DFT results

When silicon boron oxide glass (Si0.85B0.15O1.925) is calculated with DFT-r2SCAN (remark: a learned potential made the glass), the static dielectric constant is 3.58.

When Si0.347B0.467N0.187:H glass (25 at.% H, ρ = 2.157 g/cm³) is calculated with DFT-r2SCAN (remark: a learned potential made the glass), the static dielectric constant is 9.86.